First-principles data

At the r2SCAN+U+rVV10 level, HgVCl2 [P-3m1, no. 164] shows a volume of 24.6 Å³/atom.